{"compound": "TiNbCN", "space_group": "P4/mmm", "method": "PBE", "DOS within ~0.2 eV of E_F [states/eV per atom]": 0.380, "Fermi-surface average of v_F [10⁵ m/s]": 7.255}
{"compound": "HgB2CGe", "space_group": "Pmn2_1", "method": "PBEsol", "DOS within ~0.2 eV of E_F [states/eV per atom]": 0.241}
{"compound": "VNiGeSi", "space_group": "Pm", "method": "PBE", "DOS within ~0.2 eV of E_F [states/eV per atom]": 0.488}
{"compound": "TaVSe5", "space_group": "Pm", "method": "PBEsol", "DOS within ~0.2 eV of E_F [states/eV per atom]": 0.655}